Calculated properties

1. MoReS3Se [P3m1], under -3% of biaxial strain in the (0001) plane: PBE+D3(BJ) density of electronic states g(E) within roughly 0.4 eV on either side of the Fermi level 0.274 states/eV per atom
2. Pt2TiS2Se4 [P3m1]: PBE+D3(BJ) density of electronic states g(E) within roughly 0.4 eV on either side of the Fermi level 0.296 states/eV per atom
3. beta-AuTi3, Hf_Ti, 4.17% Hf: r²SCAN density of electronic states g(E) within roughly 0.4 eV on either side of the Fermi level 1.000 states/eV per atom
4. Ti2Hf2CN [Pm]: DFT-LDA density of electronic states g(E) within roughly 0.4 eV on either side of the Fermi level 0.583 states/eV per atom
5. L12 Au3Pt, neutral Au_i, 32-atom cell: r²SCAN (remark: doubtful) density of electronic states g(E) within roughly 0.4 eV on either side of the Fermi level 0.368 states/eV per atom
6. NbTa2N3 [Amm2], O_N (next to 2 Nb and 4 Ta), 1 in 15: GGA-PBEsol density of electronic states g(E) within roughly 0.4 eV on either side of the Fermi level 0.099 states/eV per atom
7. Al10InMg [C2/m]: DFT-LDA density of electronic states g(E) within roughly 0.4 eV on either side of the Fermi level 0.381 states/eV per atom
8. PtPdSi [P-62m]: LAK (remark: doubtful) density of electronic states g(E) within roughly 0.4 eV on either side of the Fermi level 0.176 states/eV per atom